DFT results

## natively oxidized Cu (modeled by Cu<sub>2</sub>O(100), 5.6 μ-OH/nm²) vs amorphous HfO<sub>2</sub> (6.7 OH/nm²), initial uptake of tetrakis(dimethylamido)hafnium after the inhibitor bis(dimethylamino)dimethylsilane (100 Pa; a full layer wherever it stays), precursor at 10 Pa
transition-state theory on optB88-vdW//r2SCAN+rVV10 (no better than guessing on published processes) results
remark: r2SCAN+rVV10 missed its lab check on sticking probabilities; first steps on ideal surfaces, not a film's selectivity; one patch of a glass that a learned potential made; the limits are for a further step that takes 1 s or no time; this approach missed its lab check on selectivity; uptake on HfO2 is rough; uptake on oxidised Cu may be too high
lower end of the estimated range of log10 of the oxidised Cu versus HfO<sub>2</sub> uptake-rate ratio at 150 °C: 2.5
lower end of the estimated range of log10 of the oxidised Cu versus HfO<sub>2</sub> uptake-rate ratio at 250 °C: 2.4
lower end of the estimated range of log10 of the oxidised Cu versus HfO<sub>2</sub> uptake-rate ratio at 350 °C: 2.4
upper estimate of the log10 relative uptake rate, surface-oxidized Cu versus HfO<sub>2</sub>, at 150 °C: 9.5
upper estimate of the log10 relative uptake rate, surface-oxidized Cu versus HfO<sub>2</sub>, at 250 °C: 8.1
upper estimate of the log10 relative uptake rate, surface-oxidized Cu versus HfO<sub>2</sub>, at 350 °C: 7.2

## SiO<sub>2</sub>-on-Si<sub>3</sub>N<sub>4</sub> structure, Si atom (bonded to 3 O at 1.60 to 1.66 Å and 1 N at 1.77 Å; 0.5 Å into the amorphous Si3N4 from the interface) in a stack
HSE06 results
remark: one small model of the interface
q<sub>IAO</sub>(Si) in the ground state: 1.76 e

## non-crystalline In-Ga oxide of metal composition In:Ga = 1:1, O atom (bonded to 2 In and 1 Ga; 2.95 Å from the defect) at an O vacancy (charge 0; the missing O was bonded to 2 In and 1 Ga; nearest metals Ga at 1.5 Å, In at 1.7 Å, In at 2.7 Å, Ga at 3.1 Å and Ga at 3.2 Å)
r²SCAN results
remark: not checked against measurements; a learned potential made the glass; with the core hole its sign may differ
initial-state chemical shift of the O 1s binding energy from its mean in the defect-free film: -0.06 eV
initial-state O 1s core-level binding energy shift relative to the same atom in the defect-free structure: 0.17 eV

## TaSi<sub>2</sub> [P6<sub>2</sub>22], Ti replacing Si, rich limits set by the pure elements or spontaneous vacancies, ignoring other compounds
RPBE on r2SCAN geometries results
remark: not checked against measurements
Ti impurity formation energy in the Ta-rich limit, referenced to bulk Ti: 0.21 eV
Ti impurity formation energy in the Si-rich limit, referenced to bulk Ti: 0.88 eV